Computed values

When TiFeRhAl in F-43m, #216 is calculated with r2SCAN, the incompressibility is 212 GPa. When GeCl<sub>4</sub> in P2<sub>1</sub>/c, #14 is calculated with r2SCAN, the band gap E<sub>g</sub> neglecting spin-orbit coupling (r2SCAN) is 4.63 eV.